Relaxed structures from a DFT study of P on Si's site at the C core of the basal 90° Shockley partial in SiC (P63mc)

They can include metastable forms and reference structures, such as a clean host or a free molecule. Learned potentials proposed many of the starting structures, and made any amorphous part.

The defect in the dipole's cell (C448PSi447, charge -1), relaxed in r2SCAN:
896
Lattice="19.5304 -20.1947 -1.4829 17.7455 20.1947 1.5496 0 0 12.3107" pbc="T T T"
C 7.023 -2.962 -0.056
Si 5.341 -2.248 -0.075
C 19.093 -17.972 -0.023
Si 20.892 -17.346 -0.019
C 20.977 -15.452 0.001
C 15.685 -15.426 -0.009
Si 17.459 -14.803 -0.001
Si 22.771 -14.829 0.009
C 17.497 -12.91 0.017
C 22.811 -12.923 0.03
Si 15.735 -12.277 0.016
Si 21.04 -12.288 0.027
Si 26.387 -12.319 0.049
C 10.43 -10.41 0.023
C 15.737 -10.4 0.031
C 21.053 -10.393 0.041
Si 13.965 -9.779 0.029
Si 19.273 -9.762 0.04
C 8.651 -7.942 0.011
C 13.947 -7.904 0.042
Si 10.426 -7.35 0.034
C 31.812 -5.323 0.03
Si 6.945 -4.835 -0.018
Si 28.182 -4.58 0.037
C 33.731 -2.816 0.001
C 28.172 -2.605 0.002
Si 31.964 -2.153 -0.018
C 26.399 -10.4 0.054
Si 24.62 -9.751 0.051
C 19.255 -7.867 0.055
C 24.618 -7.834 0.064
C 29.973 -7.831 0.052
Si 15.702 -7.261 0.051
Si 21.026 -7.233 0.062
Si 26.401 -7.182 0.066
C 10.423 -5.506 0.052
C 15.658 -5.38 0.069
C 20.977 -5.342 0.08
C 26.387 -5.26 0.079
Si 12.153 -4.822 0.069
Si 17.404 -4.731 0.077
Si 22.744 -4.695 0.09
C 12.109 -2.94 0.1
C 17.3 -2.84 0.094
C 22.632 -2.801 0.118
Si 10.35 -2.408 0.14
Si 15.508 -2.223 0.094
Si 20.805 -2.189 0.108
Si 26.23 -2.077 0.13
C 15.309 -0.338 0.104
C 20.593 -0.305 0.125
Si 13.504 0.281 0.113
Si 18.787 0.32 0.108
Si 24.053 0.37 0.19
C 25.847 -0.221 0.298
C 9.976 -0.535 0.454
C 8.347 -0.534 1.161
C 29.617 -0.197 1.305
C 2.922 -0.317 1.435
Si 4.76 0.292 1.404
Si 31.406 0.384 1.429
Si 18.238 -17.335 1.517
C 23.65 -15.473 1.544
C 18.323 -15.443 1.535
Si 14.83 -14.777 1.532
Si 20.106 -14.814 1.543
Si 7.772 -7.331 1.546
C 7.787 -5.475 1.534
C 4.44 -2.869 1.472
C 30.997 -2.763 1.534
Si 7.926 -2.364 1.468
Si 2.714 -2.212 1.47
Si 34.665 -2.189 1.533
Si 29.208 -2.054 1.502
C 34.87 -0.295 1.497
Si 36.673 0.331 1.513
C 4.928 2.185 1.45
C 31.581 2.273 1.502
Si 6.77 2.761 1.457
Si 33.355 2.881 1.518
Si 28.165 3.023 1.526
C 6.813 4.674 1.501
C 28.178 4.871 1.541
Si 29.947 5.453 1.541
C 12.206 9.768 1.55
Si 10.43 10.43 1.544
C 15.8 12.303 1.534
C 21.103 12.287 1.54
Si 17.585 12.928 1.533
Si 22.876 12.896 1.543
Si 12.242 12.967 1.53
C 17.644 14.821 1.515
C 22.915 14.772 1.525
Si 14.098 15.479 1.509
Si 19.436 15.451 1.514
C 19.549 17.348 1.489
Si 17.806 17.993 1.485
C 14.856 -12.895 1.551
C 20.149 -12.915 1.561
C 25.485 -12.948 1.581
Si 13.091 -12.269 1.551
Si 18.382 -12.285 1.56
Si 23.711 -12.298 1.573
C 13.089 -10.404 1.565
C 18.39 -10.397 1.575
C 23.726 -10.392 1.586
Si 11.315 -9.799 1.565
Si 16.615 -9.767 1.573
Si 21.943 -9.757 1.584
Si 27.292 -9.753 1.596
C 11.306 -7.939 1.575
C 16.594 -7.881 1.588
C 21.932 -7.854 1.599
C 27.298 -7.824 1.602
Si 13.062 -7.299 1.583
Si 18.357 -7.246 1.596
Si 23.71 -7.212 1.605
Si 29.081 -7.177 1.59
C 13.036 -5.435 1.6
C 18.306 -5.36 1.613
C 23.671 -5.313 1.624
C 29.094 -5.241 1.578
Si 9.559 -4.906 1.593
Si 14.768 -4.758 1.612
Si 20.063 -4.717 1.622
Si 30.924 -4.665 1.566
Si 25.45 -4.648 1.629
C 9.585 -3.087 1.639
C 14.685 -2.865 1.63
C 19.951 -2.825 1.643
Si 12.905 -2.277 1.645
Si 18.143 -2.205 1.638
C 12.669 -0.363 1.641
C 17.951 -0.321 1.644
Si 16.138 0.299 1.649
C 10.559 2.024 1.638
C 15.944 2.194 1.63
C 21.253 2.229 1.638
C 26.43 2.391 1.637
Si 12.34 2.753 1.628
Si 17.703 2.831 1.628
Si 22.988 2.878 1.641
C 12.239 4.655 1.591
C 17.616 4.722 1.604
C 22.923 4.763 1.608
Si 8.621 5.28 1.554
Si 14.022 5.317 1.594
Si 19.379 5.363 1.603
Si 24.664 5.436 1.595
C 8.633 7.214 1.551
C 13.991 7.228 1.573
C 19.34 7.257 1.582
C 24.645 7.306 1.578
C 29.954 7.322 1.559
Si 12.202 7.85 1.567
Si 17.557 7.874 1.578
Si 22.87 7.899 1.58
Si 28.18 7.928 1.562
C 17.551 9.767 1.559
C 22.859 9.772 1.566
Si 15.775 10.399 1.553
Si 21.091 10.4 1.559
Si 26.399 10.39 1.568
C 25.358 -2.748 1.665
Si 23.494 -2.158 1.663
C 23.227 -0.279 1.714
Si 21.426 0.337 1.672
P 10.89 0.16 1.812
Si 26.625 0.546 1.88
Si 28.83 0.549 2.808
C 5.603 -0.35 2.92
Si 7.524 0.21 2.86
C 7.037 -2.921 3.028
Si 5.339 -2.234 3
C 32.231 -0.266 2.982
Si 2.058 0.319 2.977
Si 34.029 0.346 3.03
C 7.668 2.117 2.983
C 2.229 2.212 2.998
C 29.006 2.395 3.044
Si 4.046 2.823 2.997
Si 30.764 2.944 3.048
Si 5.925 5.328 3.042
Si 16.777 15.461 3.049
C 16.889 17.359 3.026
C 19.094 -17.973 3.054
Si 20.893 -17.349 3.058
C 20.978 -15.454 3.079
C 15.686 -15.426 3.068
Si 17.459 -14.803 3.076
Si 22.772 -14.83 3.086
C 17.498 -12.91 3.095
C 22.812 -12.923 3.107
Si 15.736 -12.277 3.094
Si 21.04 -12.289 3.104
Si 26.387 -12.321 3.126
C 10.43 -10.409 3.101
C 15.738 -10.399 3.109
C 21.053 -10.394 3.119
C 26.399 -10.401 3.131
Si 13.965 -9.778 3.108
Si 19.273 -9.763 3.118
Si 24.62 -9.751 3.129
C 8.653 -7.937 3.088
C 13.947 -7.903 3.123
C 19.255 -7.867 3.133
C 24.618 -7.834 3.142
C 29.973 -7.832 3.13
Si 10.426 -7.338 3.116
Si 15.703 -7.263 3.129
Si 21.026 -7.233 3.14
Si 26.401 -7.182 3.144
C 10.425 -5.49 3.135
C 15.659 -5.386 3.146
C 31.812 -5.323 3.108
Si 6.954 -4.807 3.063
Si 12.166 -4.82 3.145
Si 28.181 -4.58 3.114
C 33.732 -2.816 3.077
C 28.171 -2.605 3.08
Si 31.965 -2.154 3.059
C 34.199 2.237 3.055
Si 9.515 2.679 3.12
C 9.52 4.615 3.094
C 14.929 4.691 3.139
C 20.277 4.736 3.146
C 25.546 4.835 3.135
C 30.81 4.817 3.075
Si 11.314 5.269 3.124
Si 16.703 5.341 3.139
Si 22.031 5.384 3.143
Si 27.3 5.471 3.091
C 11.308 7.202 3.105
C 16.668 7.243 3.118
C 21.997 7.271 3.122
C 27.296 7.331 3.1
Si 9.53 7.853 3.091
Si 14.879 7.856 3.113
Si 20.22 7.884 3.119
Si 25.521 7.92 3.113
C 9.537 9.78 3.082
C 14.88 9.76 3.094
C 20.21 9.769 3.101
C 25.514 9.781 3.108
Si 13.104 10.405 3.087
Si 18.439 10.401 3.094
Si 23.741 10.396 3.102
C 13.126 12.32 3.071
C 18.46 12.297 3.075
C 23.744 12.27 3.086
Si 14.919 12.937 3.069
Si 20.238 12.921 3.075
C 14.974 14.835 3.051
C 20.293 14.809 3.056
Si 22.077 15.432 3.056
C 20.976 -5.343 3.159
C 26.387 -5.26 3.157
Si 17.404 -4.732 3.156
Si 22.744 -4.695 3.168
C 12.139 -2.966 3.171
C 17.302 -2.844 3.173
C 22.631 -2.801 3.197
Si 10.401 -2.359 3.165
Si 15.505 -2.228 3.183
Si 20.803 -2.189 3.187
Si 26.229 -2.077 3.208
C 10.331 -0.555 3.207
C 15.304 -0.347 3.175
C 20.589 -0.306 3.206
Si 18.78 0.317 3.191
C 13.239 2.135 3.178
C 18.609 2.21 3.17
C 23.869 2.261 3.186
Si 15.01 2.793 3.171
Si 20.358 2.849 3.171
Si 25.57 2.973 3.173
Si 13.458 0.232 3.26
Si 24.052 0.369 3.268
C 25.846 -0.221 3.375
C 29.619 -0.197 4.382
C 4.432 -2.868 4.548
Si 2.705 -2.213 4.546
C 8.039 -0.404 4.495
C 2.898 -0.318 4.511
Si 4.721 0.289 4.481
Si 31.407 0.384 4.506
C 4.917 2.182 4.533
Si 6.757 2.764 4.544
C 17.992 19.889 4.533
Si 18.239 -17.336 4.595
C 23.648 -15.471 4.624
C 18.324 -15.444 4.613
Si 14.83 -14.777 4.61
Si 20.107 -14.815 4.62
C 14.855 -12.895 4.629
C 20.149 -12.916 4.639
Si 13.091 -12.269 4.629
Si 18.382 -12.285 4.637
C 13.088 -10.404 4.644
Si 11.314 -9.797 4.642
Si 7.777 -7.321 4.62
C 7.794 -5.46 4.607
Si 30.924 -4.665 4.643
C 30.998 -2.763 4.611
Si 7.889 -2.285 4.577
Si 34.665 -2.189 4.61
Si 29.209 -2.054 4.579
C 34.871 -0.295 4.574
Si 36.673 0.33 4.59
C 31.582 2.273 4.579
Si 33.356 2.88 4.595
Si 28.165 3.023 4.604
C 6.808 4.675 4.582
C 28.178 4.871 4.619
Si 8.619 5.273 4.632
Si 29.947 5.453 4.618
C 8.632 7.21 4.628
C 29.953 7.322 4.637
Si 12.198 7.846 4.643
Si 28.18 7.928 4.64
C 12.205 9.766 4.627
C 17.55 9.765 4.635
C 22.86 9.774 4.643
Si 10.429 10.428 4.621
Si 15.775 10.398 4.628
Si 21.093 10.403 4.636
Si 26.4 10.394 4.646
C 15.8 12.303 4.61
C 21.107 12.291 4.618
Si 17.585 12.928 4.61
Si 22.881 12.905 4.62
Si 12.242 12.967 4.607
C 17.643 14.821 4.591
C 22.922 14.785 4.602
Si 14.098 15.48 4.586
Si 19.435 15.452 4.589
C 19.549 17.348 4.563
Si 17.806 17.993 4.56
C 25.485 -12.945 4.66
Si 23.71 -12.297 4.651
C 18.39 -10.397 4.653
C 23.725 -10.391 4.664
Si 16.615 -9.767 4.652
Si 21.943 -9.757 4.662
Si 27.291 -9.753 4.673
C 11.306 -7.937 4.652
C 16.594 -7.88 4.668
C 21.932 -7.854 4.677
C 27.297 -7.824 4.679
Si 13.061 -7.293 4.666
Si 18.356 -7.245 4.675
Si 23.71 -7.212 4.683
Si 29.081 -7.177 4.668
C 13.034 -5.429 4.688
C 18.305 -5.361 4.693
C 23.671 -5.313 4.701
C 29.094 -5.241 4.655
Si 9.554 -4.849 4.661
Si 14.772 -4.76 4.693
Si 20.061 -4.717 4.701
Si 25.45 -4.648 4.706
C 9.575 -2.991 4.697
C 14.692 -2.893 4.717
C 19.948 -2.825 4.723
C 25.358 -2.748 4.743
Si 12.911 -2.246 4.725
Si 18.137 -2.207 4.719
Si 23.494 -2.158 4.741
C 17.937 -0.323 4.729
Si 16.111 0.29 4.736
Si 21.426 0.337 4.75
C 10.35 2.047 4.7
C 15.938 2.187 4.709
C 21.253 2.228 4.715
C 26.43 2.391 4.714
Si 12.234 2.652 4.704
Si 17.697 2.826 4.705
Si 22.988 2.878 4.718
C 12.203 4.609 4.67
C 17.613 4.718 4.681
C 22.923 4.763 4.685
Si 13.996 5.29 4.672
Si 19.376 5.361 4.68
Si 24.664 5.436 4.673
C 13.981 7.213 4.651
C 19.339 7.255 4.659
C 24.644 7.306 4.656
Si 17.556 7.872 4.654
Si 22.87 7.901 4.657
C 12.744 -0.451 4.77
C 23.227 -0.28 4.792
Si 9.875 0.165 4.784
Si 26.625 0.546 4.957
Si 28.831 0.548 5.885
Si 7.25 0.237 5.993
C 19.093 -17.973 6.134
Si 20.891 -17.348 6.14
C 15.686 -15.426 6.146
Si 6.937 -4.828 6.132
C 6.999 -2.962 6.095
Si 5.307 -2.251 6.093
Si 31.965 -2.154 6.137
C 5.464 -0.354 6.056
C 32.232 -0.266 6.059
Si 2.05 0.318 6.063
Si 34.029 0.346 6.107
C 7.602 2.125 6.113
C 2.225 2.21 6.08
C 34.199 2.237 6.133
C 29.007 2.395 6.121
Si 4.04 2.824 6.081
Si 30.765 2.944 6.125
Si 5.922 5.332 6.124
C 13.126 12.32 6.148
Si 14.919 12.937 6.146
C 14.974 14.835 6.128
C 20.29 14.81 6.133
Si 22.073 15.433 6.132
Si 16.777 15.461 6.126
C 16.89 17.359 6.103
C 20.977 -15.453 6.157
Si 17.459 -14.803 6.154
Si 22.77 -14.828 6.166
C 17.498 -12.91 6.172
C 22.812 -12.922 6.186
Si 15.735 -12.276 6.171
Si 21.04 -12.288 6.182
Si 26.385 -12.317 6.206
C 10.429 -10.409 6.177
C 15.737 -10.399 6.187
C 21.053 -10.393 6.197
C 26.398 -10.399 6.21
Si 13.964 -9.777 6.186
Si 19.273 -9.762 6.195
Si 24.619 -9.75 6.207
C 8.651 -7.937 6.163
C 13.947 -7.903 6.202
C 19.255 -7.867 6.211
C 24.618 -7.833 6.219
C 29.973 -7.832 6.207
Si 10.421 -7.331 6.184
Si 15.703 -7.262 6.21
Si 21.026 -7.233 6.218
Si 26.401 -7.182 6.221
C 10.412 -5.478 6.2
C 15.658 -5.386 6.232
C 20.976 -5.342 6.237
C 26.387 -5.26 6.234
C 31.812 -5.323 6.185
Si 12.145 -4.799 6.222
Si 17.401 -4.73 6.236
Si 22.744 -4.695 6.246
Si 28.182 -4.58 6.192
C 33.732 -2.816 6.155
C 28.172 -2.605 6.157
C 13.224 2.138 6.248
C 18.609 2.211 6.246
Si 9.481 2.69 6.223
Si 15 2.791 6.237
Si 20.358 2.849 6.248
C 9.503 4.624 6.197
C 14.927 4.691 6.214
C 20.277 4.737 6.223
C 25.546 4.835 6.212
C 30.81 4.817 6.152
Si 11.306 5.268 6.198
Si 16.701 5.34 6.212
Si 22.031 5.384 6.22
Si 27.3 5.471 6.169
C 11.305 7.202 6.182
C 16.667 7.242 6.194
C 21.997 7.271 6.199
C 27.295 7.331 6.177
Si 9.528 7.853 6.17
Si 14.878 7.856 6.185
Si 20.22 7.884 6.194
Si 25.521 7.921 6.19
C 9.536 9.78 6.16
C 14.88 9.76 6.168
C 20.209 9.769 6.177
C 25.514 9.782 6.185
Si 13.103 10.405 6.163
Si 18.439 10.401 6.17
Si 23.743 10.399 6.179
C 18.459 12.297 6.152
C 23.748 12.275 6.163
Si 20.237 12.922 6.152
C 12.088 -2.924 6.259
C 17.296 -2.842 6.258
C 22.631 -2.801 6.275
Si 10.326 -2.357 6.288
Si 15.496 -2.22 6.255
Si 20.803 -2.189 6.265
Si 26.23 -2.077 6.285
C 15.29 -0.34 6.297
C 20.589 -0.306 6.283
Si 13.409 0.234 6.27
Si 18.779 0.317 6.268
Si 24.053 0.37 6.345
C 23.87 2.261 6.263
Si 25.57 2.973 6.25
C 25.847 -0.221 6.453
C 9.77 -0.552 6.608
C 8.226 -0.553 7.33
C 29.619 -0.197 7.459
C 4.419 -2.879 7.637
Si 7.872 -2.383 7.626
Si 2.696 -2.215 7.634
C 2.872 -0.319 7.615
Si 4.676 0.298 7.598
Si 31.407 0.384 7.584
C 4.899 2.191 7.628
Si 6.738 2.787 7.641
C 19.546 17.348 7.643
Si 17.803 17.992 7.639
C 17.988 19.888 7.614
Si 18.237 -17.335 7.674
C 23.645 -15.466 7.707
C 18.323 -15.443 7.691
Si 14.83 -14.777 7.687
Si 20.105 -14.814 7.698
C 14.855 -12.894 7.706
C 20.149 -12.915 7.717
C 25.483 -12.941 7.741
Si 13.09 -12.268 7.706
Si 18.382 -12.285 7.715
Si 23.709 -12.295 7.73
C 13.087 -10.403 7.721
C 18.39 -10.397 7.73
C 23.725 -10.39 7.742
Si 11.313 -9.795 7.717
Si 16.615 -9.767 7.73
Si 21.943 -9.756 7.74
C 11.302 -7.932 7.724
C 16.595 -7.881 7.746
Si 7.77 -7.335 7.697
Si 13.057 -7.291 7.738
Si 29.081 -7.176 7.745
C 7.782 -5.481 7.684
C 29.094 -5.24 7.733
Si 9.547 -4.894 7.748
Si 30.925 -4.665 7.721
C 30.998 -2.763 7.689
Si 34.665 -2.19 7.689
Si 29.209 -2.054 7.657
C 34.869 -0.295 7.653
Si 36.671 0.33 7.672
C 31.582 2.273 7.657
Si 33.356 2.88 7.673
Si 28.165 3.023 7.681
C 6.8 4.69 7.673
C 12.231 4.661 7.746
C 28.178 4.871 7.697
Si 8.613 5.286 7.721
Si 14.014 5.317 7.746
Si 24.664 5.436 7.75
Si 29.947 5.453 7.696
C 8.63 7.218 7.712
C 13.989 7.228 7.729
C 19.34 7.257 7.736
C 24.644 7.306 7.732
C 29.953 7.322 7.715
Si 12.201 7.85 7.718
Si 17.556 7.873 7.729
Si 22.87 7.9 7.733
Si 28.18 7.928 7.718
C 12.205 9.768 7.704
C 17.55 9.766 7.711
C 22.859 9.773 7.719
Si 10.429 10.429 7.698
Si 15.775 10.399 7.704
Si 21.091 10.4 7.713
Si 26.4 10.394 7.721
C 15.799 12.303 7.687
C 21.103 12.287 7.695
Si 17.584 12.927 7.687
Si 22.875 12.898 7.697
Si 12.242 12.967 7.685
C 17.642 14.821 7.669
C 22.91 14.773 7.679
Si 14.098 15.479 7.663
Si 19.434 15.451 7.668
Si 27.292 -9.752 7.751
C 21.932 -7.853 7.754
C 27.297 -7.822 7.757
Si 18.357 -7.245 7.752
Si 23.71 -7.212 7.761
C 13.024 -5.421 7.759
C 18.306 -5.36 7.771
C 23.672 -5.313 7.779
Si 14.759 -4.751 7.767
Si 20.062 -4.716 7.779
Si 25.45 -4.648 7.784
C 9.555 -3.066 7.804
C 14.66 -2.862 7.793
C 19.949 -2.824 7.801
C 25.359 -2.748 7.821
Si 12.869 -2.259 7.802
Si 18.14 -2.203 7.795
Si 23.495 -2.158 7.818
C 17.945 -0.319 7.812
Si 16.125 0.301 7.808
Si 21.428 0.337 7.826
C 10.492 2.094 7.785
C 15.94 2.195 7.782
C 21.254 2.229 7.791
C 26.43 2.391 7.792
Si 12.296 2.752 7.771
Si 17.7 2.831 7.779
Si 22.989 2.878 7.795
C 17.615 4.722 7.756
C 22.923 4.763 7.762
Si 19.378 5.363 7.756
C 12.563 -0.385 7.868
C 23.229 -0.279 7.869
Si 10.687 0.196 7.984
Si 26.626 0.546 8.034
Si 7.472 0.207 8.95
Si 28.831 0.548 8.962
C 5.592 -0.356 9.078
C 32.231 -0.266 9.137
C 19.09 -17.971 9.213
Si 20.887 -17.345 9.219
C 20.974 -15.45 9.237
C 15.685 -15.426 9.223
Si 17.459 -14.803 9.232
Si 22.767 -14.825 9.246
C 17.497 -12.91 9.25
Si 15.735 -12.276 9.249
C 8.65 -7.942 9.242
Si 6.936 -4.845 9.213
C 7.004 -2.977 9.177
C 33.732 -2.816 9.233
C 28.172 -2.605 9.235
Si 5.325 -2.251 9.16
Si 31.965 -2.154 9.215
Si 2.041 0.321 9.153
Si 34.028 0.346 9.186
C 7.668 2.111 9.151
C 2.22 2.214 9.164
C 34.198 2.237 9.211
C 29.006 2.395 9.199
Si 4.034 2.831 9.167
Si 30.764 2.944 9.203
C 30.81 4.817 9.23
Si 5.919 5.339 9.208
Si 27.3 5.471 9.246
Si 9.529 7.858 9.25
C 9.536 9.783 9.239
C 14.881 9.765 9.247
Si 13.104 10.407 9.24
Si 18.438 10.4 9.248
C 13.126 12.321 9.226
C 18.457 12.296 9.229
C 23.742 12.267 9.24
Si 14.919 12.937 9.223
Si 20.234 12.918 9.23
C 14.974 14.835 9.206
C 20.286 14.806 9.212
Si 22.068 15.423 9.213
Si 16.777 15.461 9.205
C 16.889 17.359 9.183
C 22.81 -12.92 9.264
Si 21.039 -12.287 9.26
Si 26.387 -12.318 9.285
C 10.43 -10.409 9.254
C 15.736 -10.399 9.264
C 21.052 -10.393 9.275
C 26.4 -10.399 9.288
Si 13.964 -9.777 9.262
Si 19.273 -9.762 9.273
Si 24.62 -9.75 9.284
C 13.945 -7.9 9.275
C 19.256 -7.867 9.289
C 24.618 -7.833 9.297
C 29.973 -7.83 9.285
Si 10.423 -7.344 9.266
Si 15.701 -7.259 9.284
Si 21.027 -7.233 9.296
Si 26.401 -7.181 9.299
C 10.415 -5.497 9.286
C 15.654 -5.378 9.303
C 20.977 -5.342 9.314
C 26.387 -5.259 9.312
C 31.812 -5.322 9.263
Si 12.146 -4.813 9.302
Si 17.401 -4.729 9.311
Si 22.745 -4.695 9.323
Si 28.182 -4.58 9.27
C 12.09 -2.932 9.341
C 17.291 -2.838 9.33
Si 15.492 -2.221 9.329
Si 20.806 -2.188 9.342
Si 18.79 0.321 9.343
C 13.248 2.166 9.323
C 18.613 2.214 9.322
C 23.869 2.261 9.341
Si 9.538 2.688 9.286
Si 15.023 2.809 9.314
Si 20.361 2.851 9.324
Si 25.57 2.973 9.328
C 9.521 4.624 9.272
C 14.936 4.704 9.291
C 20.278 4.739 9.3
C 25.546 4.835 9.29
Si 11.318 5.286 9.277
Si 16.709 5.347 9.29
Si 22.032 5.384 9.297
C 11.308 7.213 9.261
C 16.671 7.247 9.272
C 21.998 7.271 9.276
C 27.295 7.331 9.255
Si 14.883 7.864 9.264
Si 20.22 7.884 9.272
Si 25.521 7.92 9.267
C 20.209 9.768 9.254
C 25.513 9.781 9.261
Si 23.74 10.394 9.256
C 22.633 -2.801 9.352
Si 10.324 -2.396 9.371
Si 26.23 -2.077 9.363
C 15.27 -0.337 9.351
C 20.596 -0.305 9.361
Si 13.434 0.271 9.368
Si 24.053 0.37 9.422
C 25.847 -0.221 9.53
C 9.9 -0.566 9.675
C 8.312 -0.549 10.373
C 29.618 -0.197 10.537
Si 4.752 0.293 10.642
C 4.433 -2.873 10.71
Si 7.895 -2.381 10.694
Si 2.709 -2.214 10.707
Si 29.209 -2.054 10.735
C 2.918 -0.318 10.675
C 34.867 -0.295 10.733
Si 31.406 0.384 10.662
C 4.926 2.186 10.692
C 31.582 2.273 10.735
Si 6.772 2.766 10.696
C 6.813 4.677 10.741
C 17.642 14.82 10.748
Si 19.433 15.45 10.748
Si 14.098 15.479 10.742
C 19.543 17.346 10.727
Si 17.801 17.992 10.721
C 17.982 19.889 10.701
Si 18.236 -17.334 10.752
C 23.648 -15.47 10.779
C 18.322 -15.442 10.769
Si 14.83 -14.777 10.765
Si 20.104 -14.812 10.777
C 14.856 -12.895 10.784
C 20.148 -12.914 10.795
C 25.484 -12.946 10.815
Si 13.091 -12.27 10.784
Si 18.381 -12.284 10.793
Si 23.71 -12.296 10.807
C 13.089 -10.405 10.798
C 18.389 -10.397 10.808
C 23.725 -10.391 10.819
Si 11.315 -9.801 10.796
Si 16.614 -9.766 10.806
Si 21.943 -9.757 10.817
Si 27.292 -9.752 10.829
C 11.306 -7.941 10.804
C 16.594 -7.879 10.821
C 21.932 -7.853 10.832
C 27.298 -7.822 10.835
Si 7.771 -7.339 10.777
Si 13.06 -7.296 10.816
Si 18.357 -7.245 10.829
Si 23.71 -7.212 10.838
Si 29.081 -7.176 10.823
C 7.785 -5.485 10.765
C 13.03 -5.426 10.835
C 18.306 -5.359 10.846
C 29.094 -5.24 10.811
Si 9.551 -4.906 10.831
Si 14.763 -4.754 10.845
Si 30.924 -4.665 10.799
C 30.997 -2.763 10.767
Si 34.664 -2.189 10.768
Si 36.667 0.331 10.752
Si 33.355 2.88 10.751
Si 28.165 3.023 10.759
C 12.24 4.669 10.823
C 17.619 4.725 10.835
C 22.923 4.764 10.84
C 28.178 4.871 10.774
Si 8.624 5.276 10.796
Si 14.023 5.325 10.825
Si 19.381 5.364 10.834
Si 24.664 5.436 10.828
Si 29.947 5.453 10.773
C 8.634 7.212 10.789
C 13.992 7.234 10.806
C 19.341 7.258 10.814
C 24.645 7.306 10.81
C 29.953 7.322 10.792
Si 12.203 7.854 10.798
Si 17.559 7.876 10.808
Si 22.87 7.899 10.812
Si 28.18 7.928 10.795
C 12.206 9.77 10.783
C 17.551 9.768 10.79
C 22.858 9.771 10.798
Si 10.43 10.432 10.777
Si 15.776 10.401 10.784
Si 21.09 10.399 10.791
Si 26.399 10.39 10.8
C 15.799 12.304 10.766
C 21.101 12.284 10.773
Si 17.584 12.927 10.765
Si 22.874 12.892 10.776
Si 12.242 12.968 10.763
C 22.909 14.766 10.758
C 23.672 -5.313 10.857
Si 20.063 -4.716 10.855
Si 25.45 -4.648 10.862
C 9.567 -3.073 10.89
C 14.67 -2.864 10.868
C 19.95 -2.824 10.876
C 25.359 -2.748 10.898
Si 12.886 -2.262 10.88
Si 18.141 -2.204 10.868
Si 23.496 -2.158 10.896
C 12.613 -0.376 10.941
C 17.946 -0.319 10.877
C 23.231 -0.279 10.947
Si 16.134 0.305 10.873
Si 21.431 0.338 10.904
C 10.522 2.086 10.863
C 15.95 2.199 10.856
C 21.254 2.23 10.87
C 26.43 2.391 10.87
Si 12.317 2.767 10.853
Si 17.709 2.835 10.856
Si 22.989 2.879 10.873
Si 10.751 0.192 11.082
Si 26.625 0.546 11.113
Si 7.511 0.207 12.031
Si 28.83 0.548 12.04
C 5.627 -0.356 12.15
C 32.23 -0.266 12.216
Si 2.063 0.32 12.217
C 7.686 2.104 12.222
C 2.229 2.213 12.234
Si 4.046 2.826 12.233
Si 34.026 0.347 12.264
C 34.197 2.237 12.289
C 29.006 2.395 12.277
Si 30.764 2.944 12.281
C 30.81 4.817 12.308
Si 5.924 5.33 12.279
Si 27.3 5.471 12.324
C 11.309 7.21 12.339
C 27.296 7.331 12.332
Si 9.53 7.858 12.326
Si 14.884 7.864 12.344
Si 25.521 7.92 12.346
C 9.537 9.783 12.316
C 14.882 9.765 12.326
C 20.209 9.768 12.334
C 25.513 9.78 12.34
Si 13.104 10.408 12.32
Si 18.438 10.401 12.327
Si 23.74 10.393 12.335
C 13.126 12.321 12.304
C 18.458 12.297 12.308
C 23.743 12.265 12.319
Si 14.919 12.938 12.302
Si 20.236 12.919 12.308
C 14.974 14.835 12.284
C 20.289 14.807 12.29
Si 22.072 15.426 12.29
Si 16.776 15.461 12.283
C 16.888 17.358 12.263
C 13.27 2.17 12.395
C 18.611 2.213 12.401
C 23.869 2.261 12.419
Si 9.556 2.666 12.359
Si 15.037 2.815 12.393
Si 20.36 2.851 12.404
Si 25.57 2.973 12.406
C 9.532 4.608 12.352
C 14.942 4.707 12.369
C 20.278 4.738 12.379
C 25.546 4.835 12.368
Si 11.323 5.283 12.357
Si 16.713 5.35 12.37
Si 22.031 5.384 12.376
C 16.673 7.249 12.35
C 21.998 7.27 12.355
Si 20.22 7.884 12.351
C 17.995 19.889 13.77
